Crystal & Space group & Theory & Remark & Result \\
\hline
Ag$_3$BiSe$_4$ & Fmm2, no. 42 & DFT (r2SCAN) & - & lattice constant a 8.622 Å; lattice constant b 8.634 Å; lattice constant c 12.16 Å; density 6.226 g/cm³; mean distance to the nearest neighbour 2.625 Å \\
LiGa$_2$PSe$_2$ & I-4m2, no. 119 & MS2 & doubtful: it includes the strain energy of another functional's geometry & energy of formation -0.76 eV/atom \\